DFT-r2SCAN run on V2NbC2 in R-3m finished: volume = 11.1 Å³ per atom
DFT-r2SCAN run on Y2MgCu3 in P-3m1 finished: volume = 19.1 Å³ per atom